Calculated properties

[DFT-HSE06] HfZrO4 (space group Pc), Al on Zr's site next to Ti on Hf's site, polar orthorhombic phase, Hf and Zr in alternate (001) planes, charge -2, spin 1/2, about C1 symmetry, nucleus: Zr with 7 O at 2.05 to 2.23 Å, 3.4 Å from the atom with the most spin (remark: not checked against measurements): ⁹¹Zr nuclear quadrupole coupling constant (NQCC) = -17.5 MHz, quadrupole asymmetry parameter = 0.57
[RPBE//rev-vdW-DF2] the reaction HCOOH* → COOH* + H* on Ru(10-15) precovered with 1.8 acac per nm², 1.69 nm² cell, acac: acetylacetonate (remark: any barrier to entering the layer is left out; the saddle is mainly another motion than the bond's breaking): transition-state energy referenced to the vapor-phase reactant = -0.21 eV
[DFT-r2SCAN] wurtzite AlN (space group P63mc), interstitial Al, charge +3, Cs symmetry, local vibrational mode: the 2nd highest of 2, mostly of atoms other than the defect's Al, in a phonon gap (remark: its lab check passed, but had no case like this): harmonic frequency = 604 1/cm
[optB88-vdW on rev-vdW-DF2 geometries] bare MgO(100) surface, ordered monolayer of the thiol C8H18S (R-SH → RS* + H*, R = octyl, H* on a surface anion) (remark: this kind of calculation missed its lab check; at one density or more, protons moved, so the layer isn't quite the equation's product): grafting density σ with minimum energy per molecule (σ = 3.25, 3.79 or 4.55) = 4.55 molecules/nm²